DFT results

Compound & Symmetry & Case & Functional & Remark & Result \\
\hline
AlSiCN & Pmn2₁, #31 & (100) facet & r2SCAN & - & surface energy 2.59 J/m2 \\
KSiH₃ & Pnma, #62 & (210) facet & r2SCAN+rVV10 & - & ionization energy 4.33 eV \\
In₂AlBi₃ & I4̄m2, #119 & - & Boltzmann equation in r2SCAN+rVV10 & without scattering by electrons; metallic, and in good metals electrons carry most of the heat; the lattice part leaves out scattering by electrons, so may be too high & ratio of the best direction's lattice thermal conductivity to the worst's at 300 K by the Boltzmann equation in r2SCAN 1.55; lattice thermal conductivity in its worst direction at 300 K by the Boltzmann equation in r2SCAN 2.98 W/(m K); mean lattice thermal conductivity at 300 K by the Boltzmann equation in r2SCAN 4.06 W/(m K) \\
Sc₂SnTe & R3̄m, #166 & - & r2SCAN & - & volume 25.8 Å³/atom \\
ZnSnSbP & I2₁2₁2₁, #24 & - & r2SCAN+rVV10 & - & formation energy -0.12 eV/atom \\
Na₂HfTe₃ & C2/m, #12 & - & HSE06 & - & computed band gap 1.61 eV \\
Mn₈Rh & I4/mmm, #139 & (310) facet & r2SCAN & - & surface energy 2.02 J/m2 \\
Cd2GeSiAs4 & I-4 & - & r2SCAN+rVV10 & - & density 5.34 g/cm³; energy above competing phases 0 meV/atom; cohesive energy 3.13 eV/atom \\
monoclinic As₂Te₃ & - & - & AMSET without the carriers' screening of phonons (r2SCAN's bands fitted to HSE06's, with spin-orbit coupling) & - & Seebeck coefficient with 10¹⁹ electrons per cm³ at 600 K by AMSET -306 μV/K; rate at which polar phonons scatter electrons in the pure crystal at 600 K 64.4 per ps; share of polar phonons in the pure crystal's scattering of electrons at 600 K 81 %; conductivity with 10¹⁹ electrons per cm³ at 600 K by AMSET 169 S/cm \\
HgIn₂Se₃ & C2/m, #12 & - & MPB, on r2SCAN+rVV10 with the gap of HSE06 & - & shortest wavelength at which a waveguide's dispersion is anomalous 982 nm \\
La₇Ni₃ & P6₃mc, #186 & - & r2SCAN & - & density 6.71 g/cm³; energy above competing phases -7 meV/atom; cohesive energy 4.35 eV/atom; states at Fermi level 0.95 per eV per atom \\
Sc₃MgIn & Cmcm, #63 & - & r2SCAN & - & bulk modulus 62 GPa \\
HfZr₃N₂ & P3̄m1, #164 & - & r2SCAN & - & density 8.24 g/cm³; energy above competing phases 29 meV/atom; cohesive energy 6.85 eV/atom; states at Fermi level 0.68 per eV per atom \\
Ge₅As₂Te₈ & P3̄m1, #164 & - & r2SCAN+rVV10 & - & formation energy -0.01 eV/atom \\
PtCrSbO₆ & P4₂nm, #102 & - & r2SCAN+U & - & largest atomic moment 2.41 μB; magnetisation 0.00 T; lead of parallel spins over the best other order -3 meV per magnetic atom \\
Hf3TaAl2C2 & P3m1 & (10-10) surface & r2SCAN & - & surface energy 2.02 J/m2 \\
Y₄Zn₃In & R3̄m, #166 & - & r2SCAN & - & volume 23.7 Å³/atom \\
BiO₂ & C2/c, #15 & - & r2SCAN with independent particles and HSE06's gap & - & spread of the onset of absorption between polarisations 0.21 eV; electronic permittivity by independent particles 5.56; limiting solar efficiency of a film 500 nm thick 13.2 %; absorption coefficient at 589 nm 0.00 per μm \\
Fe₉Ti₇O₂₄ & P1, #1 & - & r2SCAN+U+rVV10 & without LO-TO splitting & highest zone-center phonon frequency 722 cm-1 \\
T2-MgAl₂C₂ & P3̄m1, #164 & - & HSE06 & - & net magnetic moment 0.00 μB/atom \\
Na₄Ni₅O₁₀ & P1̄, #2 & - & r2SCAN+U with the gap of HSE06, with independent particles & - & film's extinction coefficient k at 193 nm 1.22; film's refractive index n at 193 nm 1.39 \\
Dy₂Cr₂C₃ & C2/m, #12 & - & r2SCAN & 4f levels left out & computed band gap 0.00 eV \\
ZnAl₁₀O₁₆ & R3m, #160 & - & r2SCAN+rVV10 & - & bulk modulus 215 GPa \\
alpha-ThNi₂P₂ & - & - & r2SCAN & - & ratio of the second-greatest to the greatest of the three principal plasma energies 0.87; share of sunlight that a flat surface absorbs 49 %; transmittance of daylight through a film 200 nm thick 0.00 %; plasmonic quality −ε1/ε2 at 555 nm 0.00; reflectance at 555 nm 43 %; contrast of the reflectance between polarisations at 555 nm 5 points \\